Simulation summary

* bare Cu(111), reaction Ru(tmm)(CO)3 → Ru(CO)3* + tmm* (Ru(tmm)(CO)3 = tricarbonyl(trimethylenemethane)ruthenium) at a full inhibitor layer of aniline (bound by aniline → C6H6N* + ½ H2; 5.4 per nm²), less one molecule per cell,, 1.48 nm² cell: r2SCAN+rVV10 q$_B$(reacting Cu, TS) from Bader charge analysis 0.06 e, q$_B$(reacting Ru, TS) from Bader charge analysis 0.73 e